First-principles data

a search for surface states (r2SCAN) predicts that monoclinic hafnium molybdate (space group C2/c) (face: (0 0 1)) has a calculated total in-gap energy width of surface states of 0.19 eV, a calculated band gap narrowing due to occupied surface states of 0.19 eV and a calculated in-gap extent of unoccupied surface states below the bulk CBM of 0.00 eV.